First-principles data

When KAu2SbSe4 in I-42m, No. 121 (on the lattice of KAg2SbSe4) is calculated with HISS, the DOS within ~0.2 eV of E_F is 0.016 states/eV per atom.
When K5H4Cl in Immm, No. 71 (on the lattice of Rb5H4Cl) is calculated with DD-PBE0, the calculated lowest direct bandgap is 6.385 eV.